[LDA] RuAl4 (C2/m), at 10 GPa: volume = 14 Å³/atom
[PET-OMat-S (machine-learned potential)] ordered Al0.5In0.5N (R-3m), uniaxial strain ε = +0.75% along [0001]: energy relative to the unstrained cell = 0.752 meV/atom, uniaxial stress, positive in tension = 3.022 GPa
[PBE+D2] Mn4N (tetramanganese nitride) (Pm-3m) (remark: doubtful): density of states within about 0.2 eV of the Fermi level = 0.986 states/eV per atom, spin polarisation near the Fermi level = 58.03 %, largest spin moment on one atom = 2.660 μB; vs experiment: ordered moment 0.9 μB (for Mn, face-centre Mn site, antiparallel to corner Mn)
[GGA-PBEsol] YAlO3 (yttrium orthoaluminate) (R32), uniaxial strain ε = -1% along [0001]: static permittivity = 18; vs experiment: unstrained YAlO3 (Pnma): static permittivity 16 (300 K, at 10 GHz)